{"formula": "perovskite-structured SrZrO3", "case": "(001) film at +2% biaxial strain, space group Pnma, pseudocubic axes a ≤ b, single domain at 0 K and fixed strain", "xc": "DFT-LDA", "remark": "not checked against measurements", "lowest eigenvalue of ε(0)": 30.7, "principal static dielectric constant ε_2 (ε_1 ≤ ε_2 ≤ ε_3)": 38.5, "largest principal static dielectric constant": 49.8}
{"formula": "Si-alloyed anatase TiO2 with 1 Si on the Ti sublattice per 8 formula units", "case": "(001) film at -2% biaxial strain, space group P-42m, the ideal anatase cell's axes a ≤ b, single domain at 0 K and fixed strain", "xc": "DFT (PBEsol)", "remark": "the same calculation in r2SCAN+rVV10 missed its lab check", "lowest eigenvalue of ε(0)": 25.8, "principal static dielectric constant ε_2 (ε_1 ≤ ε_2 ≤ ε_3)": 32.9, "largest principal static dielectric constant": 32.9}
{"formula": "Ruddlesden-Popper Sr2TiO4 in which potassium occupies 2 of the Sr sites and tantalum occupies 2 of the Ti sites in each 4-formula-unit cell", "case": "lowest arrangement found, stress-free, space group Cm, the ideal Ruddlesden-Popper cell's axes a ≤ b, single domain at 0 K and fixed strain", "xc": "DFT (PBEsol)", "remark": "the same calculation in r2SCAN+rVV10 missed its lab check; a very soft mode makes the permittivity uncertain along one axis; functionals disagree on whether it's polar; the cell is polar, so this may be a frozen ferroelectric's response; its symmetry isn't settled", "lowest eigenvalue of ε(0)": 14.5, "principal static dielectric constant ε_2 (ε_1 ≤ ε_2 ≤ ε_3)": 166, "largest principal static dielectric constant": 445}
{"formula": "rutile TiO2 supercell (8 formula units) with 5 Ge substituting for Ti", "case": "one quasi-random cell, stress-free, space group Immm, the ideal rutile cell's axes a ≤ b, single domain at 0 K and fixed strain", "xc": "DFT-LDA", "remark": "the same calculation in r2SCAN+rVV10 missed its lab check; undoped rutile TiO2 comes out much too soft", "lowest eigenvalue of ε(0)": 23.8, "principal static dielectric constant ε_2 (ε_1 ≤ ε_2 ≤ ε_3)": 37.1, "largest principal static dielectric constant": 39.3}
{"formula": "TiO2 in the rutile structure", "case": "(101) film clamped to the lattice of MoO2, space group P1, the ideal rutile cell's axes, single domain at 0 K and fixed strain", "xc": "r²SCAN+rVV10 with PBEsol's Born charges and ε∞", "remark": "this method missed its lab check; undoped rutile TiO2 comes out much too soft", "lowest eigenvalue of ε(0)": 80.5, "principal static dielectric constant ε_2 (ε_1 ≤ ε_2 ≤ ε_3)": 113, "largest principal static dielectric constant": 205}
{"formula": "perovskite cell of 8 SrTiO3 units with 4 of its strontium atoms replaced by barium", "case": "one quasi-random cell, (001) film at +3% biaxial strain, space group Ama2, pseudocubic axes a ≤ b, single domain at 0 K and fixed strain", "xc": "DFT (PBEsol)", "remark": "the same calculation in r2SCAN+rVV10 missed its lab check; for one orientation of the dopants; the cell is polar, so this may be a frozen ferroelectric's response; omits the quantum motion that keeps real SrTiO3 non-polar", "lowest eigenvalue of ε(0)": 24.7, "principal static dielectric constant ε_2 (ε_1 ≤ ε_2 ≤ ε_3)": 49.9, "largest principal static dielectric constant": 69.5}
{"formula": "(La, Al) co-substituted perovskite SrTiO3 (1 La on Sr sites and 1 Al on Ti sites per 4 formula units)", "case": "lowest arrangement found, (111) film at 0% biaxial strain, space group P1, pseudocubic axes a ≤ b ≤ c, single domain at 0 K and fixed strain", "xc": "r²SCAN+rVV10 with PBEsol's Born charges and ε∞", "remark": "this method missed its lab check; a very soft mode makes the permittivity uncertain normal to the film; functionals disagree on how polar it is; for one orientation of the dopants; omits the quantum motion that keeps real SrTiO3 non-polar", "lowest eigenvalue of ε(0)": 59.5, "principal static dielectric constant ε_2 (ε_1 ≤ ε_2 ≤ ε_3)": 94.7, "largest principal static dielectric constant": 239}
{"formula": "a (001) superlattice of rutile TiO2 and SiO2", "case": "3 and 3 cation planes in turn, stress-free, space group Amm2, the ideal rutile cell's axes a ≤ b, single domain at 0 K and fixed strain", "xc": "DFT-LDA", "remark": "the same calculation in r2SCAN+rVV10 missed its lab check; the cell is polar, so this may be a frozen ferroelectric's response; undoped rutile TiO2 comes out much too soft", "lowest eigenvalue of ε(0)": 21.9, "principal static dielectric constant ε_2 (ε_1 ≤ ε_2 ≤ ε_3)": 24.5, "largest principal static dielectric constant": 47.5}
{"formula": "perovskite SrTiO3 with 1 Mg_Ti and 2 Nb_Ti substitutions in 8 formula units", "case": "lowest arrangement found, stress-free, space group P1, pseudocubic axes a ≤ b ≤ c, single domain at 0 K and fixed strain", "xc": "DFT-LDA", "remark": "the same calculation in r2SCAN+rVV10 missed its lab check; functionals disagree over twofold along one direction; the cell is polar, so this may be a frozen ferroelectric's response; omits the quantum motion that keeps real SrTiO3 non-polar", "lowest eigenvalue of ε(0)": 68.7, "principal static dielectric constant ε_2 (ε_1 ≤ ε_2 ≤ ε_3)": 298, "largest principal static dielectric constant": 327}
{"formula": "anatase cell of 8 TiO2 units in which yttrium replaces 1 of the titanium atoms and chlorine replaces 1 of the oxygen atoms", "case": "lowest arrangement found, stress-free, space group P1, the ideal anatase cell's axes a ≤ b, single domain at 0 K and fixed strain", "xc": "DFT-LDA", "remark": "the same calculation in r2SCAN+rVV10 missed its lab check; functionals disagree over twofold along one direction; functionals give different space groups; the cell is polar, so this may be a frozen ferroelectric's response", "lowest eigenvalue of ε(0)": 24.6, "principal static dielectric constant ε_2 (ε_1 ≤ ε_2 ≤ ε_3)": 61.6, "largest principal static dielectric constant": 81.2}
{"formula": "perovskite SrHfO3", "case": "(001) film at 0% biaxial strain, space group Pnma, pseudocubic axes a ≤ b, single domain at 0 K and fixed strain", "xc": "DFT (PBEsol)", "remark": "not checked against measurements", "lowest eigenvalue of ε(0)": 27.6, "principal static dielectric constant ε_2 (ε_1 ≤ ε_2 ≤ ε_3)": 30.9, "largest principal static dielectric constant": 32.0}
{"formula": "rutile TiO2 supercell (8 formula units) with 1 Ge substituting for Ti", "case": "(101) film clamped to the lattice of SnO2, space group P1, the ideal rutile cell's axes, single domain at 0 K and fixed strain", "xc": "DFT-LDA", "remark": "the same calculation in r2SCAN+rVV10 missed its lab check; the cell is polar, so this may be a frozen ferroelectric's response; undoped rutile TiO2 comes out much too soft", "lowest eigenvalue of ε(0)": 52.6, "principal static dielectric constant ε_2 (ε_1 ≤ ε_2 ≤ ε_3)": 62.0, "largest principal static dielectric constant": 89.8}